{"formula": "ordered NiZr₀.₅Ti₀.₅", "sg": "C2/m, No. 12", "case": "2 + 2 superlattice", "xc": "PET-OMat-S (machine-learned potential)", "V/N [Å³/atom]": 15.3}
{"formula": "PbSn₂GaIr₄", "sg": "P-6m2, No. 187", "case": "2 + 2 superlattice", "xc": "r²SCAN", "V/N [Å³/atom]": 19.2}